Calculated properties

crystal, space group, case, theory, remark, result
tetragonal ordered GaP0.75Sb0.25(100) surface, I-42m, thickness t = 8.4 Å, optPBE-vdW, "doubtful: the cells may differ in a second way, such as a distortion that only some of them made, so their differences needn't come from the stated change", calculated band gap 0.00 eV
rhombohedral Ti2AlC, R-3m, "neutral Ti-site vacancy (VTi), 28 atoms/cell", mTASK, -, density of states within about 0.4 eV of the Fermi level 0.413 states/eV per atom